Computed values

Task: estimate the r2SCAN meta-GGA result for HfRhPdGa (space group F-43m).
Answer: hafnium 5d density of states at the Fermi energy per eV per hafnium atom 0.53, rhodium 4d density of states at the Fermi energy per eV per rhodium atom 0.72, palladium 4d density of states at the Fermi energy per eV per palladium atom 0.35, gallium 4s density of states at the Fermi energy per eV per gallium atom 0.044 and gallium 4p density of states at the Fermi energy per eV per gallium atom 0.49

Task: estimate the r2SCAN meta-GGA result for AlPt6Ca2B (space group R-3m).
Answer: formation energy per atom -0.87 eV per atom